DFT results

r2SCAN+U gives orthorhombic O3 Sr1 V1 (space group Cmcm) a VBM offset between the two spin channels of 2.07 eV and a conduction band edge splitting ΔE_c between spin channels of 0.09 eV.
r2SCAN+rVV10 gives orthorhombic K1 Pu1 Te3 Zn1 (space group Cmcm) a VBM offset between the two spin channels of 0.67 eV and a conduction band edge splitting ΔE_c between spin channels of 1.09 eV.
r2SCAN+rVV10 gives CaPu2Br6 (space group C2/m) a VBM offset between the two spin channels of 4.08 eV and a conduction band edge splitting ΔE_c between spin channels of 0.74 eV.
r2SCAN+rVV10 gives tetragonal Cs1 Eu2 Rb1 Sb2 (space group P4mm) a VBM offset between the two spin channels of 1.09 eV and a conduction band edge splitting ΔE_c between spin channels of 0.46 eV.
r2SCAN+U predicts that Na2FeU2(C2O4)6·4H2O (space group P-1) has a VBM offset between the two spin channels of 0.54 eV and a conduction band edge splitting ΔE_c between spin channels of 0.82 eV.
r2SCAN+U predicts that orthorhombic Ba4 Co1 O10 Ti2 (space group Cmce) has a VBM offset between the two spin channels of 0.13 eV and a conduction band edge splitting ΔE_c between spin channels of 0.31 eV.
r2SCAN+U gives monoclinic Cl6 K2 Mg1 Pu1 (space group P21/c) a VBM offset between the two spin channels of 4.93 eV and a conduction band edge splitting ΔE_c between spin channels of 0.26 eV.
r2SCAN+rVV10 gives cubic Cl6 Fr2 Rb1 Yb1 (space group Fm-3m) a VBM offset between the two spin channels of 0.16 eV and a conduction band edge splitting ΔE_c between spin channels of 4.56 eV.
r2SCAN+rVV10 predicts that Na3Ce2USe6 (space group C2/m) has a VBM offset between the two spin channels of 1.97 eV and a conduction band edge splitting ΔE_c between spin channels of 0.31 eV.
r2SCAN+rVV10 predicts that monoclinic F2 O6 P2 Pu1 (space group C2/m) has a VBM offset between the two spin channels of 0.90 eV and a conduction band edge splitting ΔE_c between spin channels of 0.97 eV.
r2SCAN gives rhombohedral B6 Ba2 Eu1 O12 (space group R-3) a VBM offset between the two spin channels of 5.14 eV and a conduction band edge splitting ΔE_c between spin channels of 0.09 eV.
r2SCAN+U predicts that calcite-type VBO3 (space group R-3c) has a VBM offset between the two spin channels of 1.86 eV and a conduction band edge splitting ΔE_c between spin channels of 1.51 eV.
r2SCAN+U+rVV10 gives orthorhombic Br5 Rb1 V1 (space group Imm2) a VBM offset between the two spin channels of 0.12 eV and a conduction band edge splitting ΔE_c between spin channels of 0.85 eV.
r2SCAN+U+rVV10 gives monoclinic Cl4 K2 Mn1 (space group P21/c) a VBM offset between the two spin channels of 0.88 eV and a conduction band edge splitting ΔE_c between spin channels of 0.35 eV.
r2SCAN+rVV10 gives C14H8ClCuN5O4 (space group Cc) a VBM offset between the two spin channels of 0.01 eV and a conduction band edge splitting ΔE_c between spin channels of 1.05 eV.
r2SCAN+U gives triclinic O13 P2 V4 (space group P1) a VBM offset between the two spin channels of 1.38 eV and a conduction band edge splitting ΔE_c between spin channels of 0.88 eV.